Simulation summary

We ran TM on Mn2Al (space group No. 139) and found that its calculated bandgap energy is 0.00 eV.
We ran HSE06 on Sn2Ge3C (space group No. 156) and found that its calculated bandgap energy is 0.00 eV.
When Hf6HgPb2 (space group No. 189) is calculated with HSE06, the calculated bandgap energy is 0.00 eV.
We ran HSE06@PBE on lutetium orthoniobate (space group No. 13) and found that its calculated bandgap energy is 5.47 eV.
We ran HSE06 on the (010) surface of Mo2SiGe3 (space group Cm) (4.9 Å film) and found that its calculated bandgap energy is 0.00 eV.
When a (101) slab of SrGaAlSe4 (space group No. 125) (4.8-Å-thick slab) is calculated with HSE06, the calculated bandgap energy is 3.27 eV.
When the (10-10) surface of BaAu5 (space group P6/mmm) (12.0 Å film) is calculated with HSE06, the calculated bandgap energy is 0.00 eV. Experiment gives bulk BaAu5 (P6/mmm) a band gap of 0 eV (a metal, no gap).
When a (11-20) slab of ordered Cd0.5Hg0.5S0.5Se0.5 (space group No. 156) (10.6-Å-thick slab) is calculated with LDA, the calculated bandgap energy is 0.91 eV.